crystal & case & theory & remark & isotropic ⁹¹Zr hyperfine coupling a [MHz] \\
\hline
m-ZrO$_2$ & Mg substitutional on Zr paired with a Cl substitutional on O (Mg$_{Zr}$–Cl$_{O}$), charge 0, spin 1/2, on the O site with 3 Zr at a mean 2.09 Å, about C1 symmetry, nucleus: Zr with 6 O at 2.05 to 2.25 Å and 1 Cl at 2.67 Å, 5.1 Å from the atom with the most spin & DFT-HSE06 & this charge is never the stable one; the isotropic part is numerically unsure by about 3 MHz; the isotropic part lacks core polarization & -2.87 \\